Computed values

| compound | symmetry | theory | remark | result |
|---|---|---|---|---|
| TiBi2RuO6 | R3, no. 146 | GGA-PBEsol | - | harmonic average of the effective mass of holes over crystal directions 1.534 m0; arithmetic mean of the Voigt and Reuss shear moduli 63.33 GPa; E_VRH 167.1 GPa; c11 298.4 GPa; c12 189.6 GPa |
| AlGa4NAs4 | R3m, no. 160 | HSE | - | theoretical energy band gap 0.00 eV |
| Co3Zn4 | R-3m, no. 166 | SevenNet-l3i5 (machine-learned potential) | - | VRH Poisson's ratio 0.375; vL (polycrystal) 4.470 km s⁻¹; transverse sound velocity vt of the polycrystalline aggregate 1.999 km s⁻¹; Debye temperature from elastic wave velocities 287.8 K |
| MgZnHg4S2Se4 | Cm, no. 8 | GGA-PBEsol | - | heat of formation -0.46 eV per atom |
| Tl2NbO3F | I4mm, no. 107 | vdW-DF2 | - | theoretical energy band gap 1.70 eV |
| Ge2H6Zn | P21/c, no. 14 | r²SCAN+rVV10 | - | ⟨dNN⟩ (Ge site, 3-fold coordination) 1.542 Å |
| MnGaNO | Pca21, no. 29 | MACE-MPA-0 (machine-learned potential) | not the ground state; without LO-TO splitting | ω_max(Γ) 630 1/cm |
| TaMoSi | Pnma, no. 62 | vdW-DF-cx | doubtful: it includes the strain energy of another functional's geometry | heat of formation -0.46 eV per atom |